[r2SCAN] 4H-SiC, (O_C + P_C) complex, 4H polytype, charge +1, C1 symmetry, atom: the defect's O, with 2 Si as neighbours: Einstein wavenumber ν̃_E in the stiffest direction with the remaining atoms held fixed = 786 cm-1, ν̃_E (intermediate-stiffness axis, all other atoms fixed) = 412 cm-1, Einstein-oscillator wavenumber ν̃_E for one atom vibrating along its axis of smallest force constant in an otherwise rigid lattice = 327 cm-1
[r2SCAN] alpha-quartz SiO2 (P3221), Al on Si's site next to interstitial H, charge 0, C1 symmetry, atom: the defect's H, with 1 O as neighbours: Einstein wavenumber ν̃_E in the stiffest direction with the remaining atoms held fixed = 3416 cm-1, ν̃_E (intermediate-stiffness axis, all other atoms fixed) = 1133 cm-1, Einstein-oscillator wavenumber ν̃_E for one atom vibrating along its axis of smallest force constant in an otherwise rigid lattice = 505 cm-1
[r2SCAN] sapphire (Al₂O₃), (C_O + Si_Al) complex, charge -1, C1 symmetry, atom: the defect's C, with 1 Si and 3 Al as neighbours: Einstein wavenumber ν̃_E in the stiffest direction with the remaining atoms held fixed = 1045 cm-1, ν̃_E (intermediate-stiffness axis, all other atoms fixed) = 876 cm-1, Einstein-oscillator wavenumber ν̃_E for one atom vibrating along its axis of smallest force constant in an otherwise rigid lattice = 620 cm-1
[PBEsol at r²SCAN's lattice] β-Si₃N₄ (#176), Siᵢ center, charge +1, S6 symmetry, atom: the defect's Si, with 6 N and 6 Si as neighbours: Einstein wavenumber ν̃_E in the stiffest direction with the remaining atoms held fixed = 219 cm-1